HgZnTe2 [#186], Al incorporated on the Zn sublattice (AlZn), 1 in 8 by MACE-MPA-0 (machine-learned potential) -> substitution energy 0.45 eV
Zn3Ga2Se6 [#146], Li incorporated on the Zn sublattice (LiZn), 1 in 9 by PBEsol -> substitution energy 0.15 eV
TiMn2O6(10-10) [#162], 16.5 Å film by PET-OMat-S (machine-learned potential) (remark: not the ground state) -> surface energy 1.60 J/m²
LiNbO3-type ZnTiO3 [R3c], Sc substituting for Zn, 1 in 8 by r2SCAN+rVV10 (remark: doubtful: it includes the strain energy of another functional's geometry) -> substitution energy -4.12 eV